| formula | case | theory | remark | Fermi contact term a_iso for ⁶⁷Zn [MHz] | smallest-magnitude ⁶⁷Zn A-tensor principal component [MHz] | ⁶⁷Zn hyperfine tensor eigenvalue of second-largest magnitude [MHz] | zinc-67 principal hyperfine parameter A of largest magnitude [MHz] |
|---|---|---|---|---|---|---|---|
| amorphous InGaZnO4 of low density (5.53 g/cm³) | Zn atom (neighbours O at 1.99, 2.01, 2.01 and 2.05 Å; nearest metal Ga at 2.87 Å; 1.87 Å from the defect) at an O vacancy (charge +1; the missing O was bonded to 1 In, 1 Ga and 1 Zn; nearest metals Ga at 1.7 Å, Zn at 1.9 Å, In at 2.3 Å, Ga at 2.8 Å and Ga at 3.3 Å) | LAK on r2SCAN geometries | not checked against measurements; a learned potential made the glass; the isotropic part lacks core polarization; this form is never the stable one in HSE06 | 37.3 | 27.9 | 33.9 | 50.1 |
| amorphous gallium-zinc oxide (1:5 Ga:Zn) | Zn atom (neighbours O at 1.96, 1.97, 1.99 and 2.07 Å; H at 1.73 Å; nearest metal Zn at 2.93 Å; 1.73 Å from the defect) at interstitial H (charge 0; as H on metal; nearest metals Zn at 1.7 Å, Zn at 1.8 Å, Zn at 2.4 Å, Zn at 2.7 Å and Zn at 3.4 Å) | r2SCAN meta-GGA | a learned potential made the glass; the structure isn't a minimum in HSE06; the isotropic part lacks core polarization; this form is never the stable one in HSE06 | -59.0 | -47.2 | -49.9 | -80.0 |
| amorphous Ga-Zn oxide (Ga:Zn = 1:1) | Zn atom (neighbours O at 1.89, 1.90, 1.95 and 2.34 Å; nearest metal Zn at 3.05 Å; 4.89 Å from the defect) at an O vacancy (charge +1; the missing O was bonded to 2 Ga and 2 Zn; nearest metals Zn at 1.9 Å, Ga at 2.0 Å, Ga at 2.5 Å, Zn at 2.6 Å and Zn at 3.1 Å) | r2SCAN meta-GGA | not checked against measurements; a learned potential made the glass; the isotropic part lacks core polarization; this form is never the stable one in HSE06 | 13.2 | 12.4 | 12.7 | 14.4 |
| a-InGaZnO (In:Ga:Zn = 1:1:2) | Zn atom (neighbours O at 2.00, 2.06, 2.06, 2.12, 2.17 and 2.32 Å; nearest metal Zn at 2.95 Å; 3.95 Å from the defect) at interstitial H (charge 0; as H on metal; nearest metals Zn at 1.7 Å, In at 2.2 Å, Zn at 2.4 Å, Zn at 2.6 Å and Zn at 3.2 Å) | HSE06 on r2SCAN geometries | a learned potential made the glass; the structure isn't a minimum in HSE06; the isotropic part lacks core polarization; this form is never the stable one in HSE06 | -0.9 | 0.7 | -1.5 | -1.8 |
| a-InGaZnO (In:Ga:Zn = 1:3:6) | Zn atom (neighbours O at 1.95, 2.00, 2.05 and 2.29 Å; nearest metal Ga at 2.75 Å; 1.85 Å from the defect) at an O vacancy (charge +1; the missing O was bonded to 1 Ga and 3 Zn; nearest metals Ga at 1.8 Å, Zn at 1.9 Å, Zn at 2.1 Å, Zn at 2.6 Å and Ga at 3.1 Å) | LAK on r2SCAN geometries | not checked against measurements; a learned potential made the glass; the isotropic part lacks core polarization; this form is never the stable one in HSE06 | 226 | 216 | 219 | 243 |
| amorphous gallium-zinc oxide (1:2 Ga:Zn) | Zn atom (neighbours O at 1.91, 1.91, 1.99 and 2.13 Å; H at 1.87 Å; nearest metal Zn at 2.98 Å; 1.87 Å from the defect) at interstitial H (charge 0; as H on metal; nearest metals Zn at 1.7 Å, Zn at 1.8 Å, Zn at 1.9 Å, Zn at 2.8 Å and Zn at 3.5 Å) | HSE06 on r2SCAN geometries | a learned potential made the glass; the structure isn't a minimum in HSE06; the isotropic part lacks core polarization; this form is never the stable one in HSE06 | -22.6 | -14.0 | -23.4 | -30.2 |
| amorphous indium-zinc oxide (1:5 In:Zn) | Zn atom (neighbours O at 1.92, 1.93, 1.96 and 1.97 Å; nearest metal Zn at 2.79 Å; 3.03 Å from the defect) at interstitial H (charge 0; as H on metal; nearest metals Zn at 1.7 Å, Zn at 1.8 Å, Zn at 2.1 Å, Zn at 3.0 Å and Zn at 3.1 Å) | HSE06 on r2SCAN geometries | a learned potential made the glass; the structure isn't a minimum in HSE06; the isotropic part lacks core polarization; this form is never the stable one in HSE06 | -8.7 | -6.9 | -9.1 | -10.0 |